Compound; Space group; System; Method; Result; lab value
Na3Fe2RhAs3; Pmmn, #59; double counting: fixed, bands: r2scan, kelvin: 600, wavelength: 5000; r²SCAN+DMFT at 600 K with no U on the anions and a fixed double counting; "band gap in the paramagnetic state (DMFT optics) 0.0 eV; DMFT-calculated reflectivity R at λ = 5000 nm 68 %; DMFT absorption coefficient at 5000 nm 14.8 per μm; ratio of DMFT to DFT optical spectral weight up to 0.5 eV 97 %; share of incident solar energy absorbed by a flat surface in DMFT 56 %; visible light transmittance of a 10 nm metal film (DMFT) 45 %"; -
CaCu4As2; R-3m, #166; -; DFT (r2SCAN); bulk modulus B_0 90 GPa; -
TlBaLaSc2Se2S4; Cc, #9; temperature: 300; hybrid DFT (HSE06); "κ_ph at 300 K along the most thermally conductive direction, from the BTE at the HSE06 level 0.78 W m-1 K-1; average isotopically pure lattice thermal conductivity at 300 K (BTE, HSE06) 0.57 W m-1 K-1; four-phonon scattering fraction for heat-carrying phonons at 300 K (BTE, HSE06) 14.1 %; phonon mean free path at 50% cumulative lattice thermal conductivity at 300 K (BTE, HSE06) 9.6 nm; a-axis lattice thermal conductivity at 300 K (BTE, HSE06) 0.64 W m-1 K-1; κ_lat along the b axis at 300 K from the phonon Boltzmann equation in HSE06 0.43 W m-1 K-1"; -
Ta6Nb4O7; P4/mmm, #123; -; r²SCAN, with independent particles; "imaginary part of the film's refractive index at 193 nm 2.13; film refractive index at 193 nm 1.75; thickness needed to block 193 nm light to OD 3 50 nm"; -
alpha-NbO2; I41/a, #88; -; DFT (r2SCAN); "shear modulus μ 91 GPa; Young's modulus E 242 GPa"; shear modulus 97.19 GPa (tetragonal, 296 K, Hill average from single-crystal constants, ultrasonic pulse)
Fe2Ni(02-21); P-3m1, #164; -; DFT (r2SCAN); workfunction 4.2 eV; -
pyrite-type MgF2; -; -; TASK; theoretical difference between the minimum direct gap and the fundamental gap with the TASK functional 0.00 eV; -
TaC; P63/mmc; (10-13) surface; DFT (r2SCAN); surface energy σ 2.5 J/m^2; TaC (phase not stated): mean surface energy 1.29 J/m² (1373 K)